DFT results

## Mo(110) (clean surface), surface Mo atom (bonded to 10 Mo, and to N of the adsorbate; 0.2 Å above the adsorbate-free surface's top heavy atom; one of 3 alike) beside intact adsorbed Zr(NEtMe)4, areal coverage of 0.65 per square nanometer
RPBE ΔSCF on r2SCAN+rVV10 geometries results
remark: its lab check passed, but had no case like this
Mo 3d5/2 core-level binding energy relative to EF (calibrated against one experimental peak): 227.76 eV
ΔBE(Mo 3d5/2) vs. the substrate peak: -0.13 eV